## Co2RhIr3Al4 in Amm2, #38
rMS-RPBEl results
average DOS within approximately ±0.2 eV of the Fermi level: 0.665 states/eV per atom

## Zn5CdSe4Te2 in P31m, #157, -0.8% biaxial strain in the (0001) plane
Stillinger-Weber (force field) results
cell volume per atom: 25 Å³/atom